Crystal  Symmetry  System  Functional  Remark  Theoretical energy band gap [eV]
Pb4Ge3Sn  Cmm2, orthorhombic  +3% biaxial strain in (100), no Poisson relaxation  optPBE-vdW  -  0.0
ZnHg4Se2Te3  Cm  -  mBEEF  -  0.0
cobalt germanide Co3Ge2  R-3m, rhombohedral  -  r²SCAN  -  0.0
calcium zinc silicide Ca2ZnSi  Fm-3m, cubic  -  HSE  -  0.0
Co2CuIn intermetallic  P4/mmm, tetragonal  -  GGA-PBEsol  doubtful: it relaxed to a cell whose proportions differ from the given one's by over 8%  0.0
Ba2InAsP  P21/m, monoclinic  at 0.5 GPa  LDA  -  0.0
C20H18F2N2O4  P-1, triclinic  -  rev-vdW-DF2  -  1.2
tungsten gallium carbide W2GaC  R-3m, rhombohedral  constrained to the Nb2GaC lattice  HSE  -  0.0